Simulation summary

Eu$_{2}$HClF$_{2}$ (P-3m1) was studied in r²SCAN (remark: the magnetic order is undecided), where its largest atomic moment equals 6.73 μB, its magnetisation equals 1.57 T and its lead of parallel spins over the best other order equals 1 meV per magnetic atom.